Compound	Space group	System	Functional	Third-order force as a percentage of the second-order force for classical thermal displacements	Percentage contribution of four-phonon processes to the scattering of heat-carrying phonons	Percentage of lattice thermal conductivity from wave-like tunnelling
Na<sub>3</sub>GaS<sub>3</sub>	P2<sub>1</sub>/c, No. 14	at 300 K	DFT (r2SCAN)	22	24	46